Computed values

The (101) surface plane of BaSe3 in P-42_1m was studied in r2SCAN meta-GGA, where its γ_surf equals 0.35 J/m². Within r2SCAN meta-GGA, Ca3RuInP4 in P2/m is found to have a cell volume per atom of 22.7 Å³/atom. Fe3Sb2 in C2/m was studied in r2SCAN+rVV10, where its mass per unit volume equals 7.04 g/cm^3, its E_hull (compound itself excluded from the hull) equals 36 meV/atom and its atomization energy per atom equals 4.04 eV atom⁻¹. Y2PtSe4 in C2/m was studied in r2SCAN+rVV10, where its calculated E_g^dir equals 1.05 eV.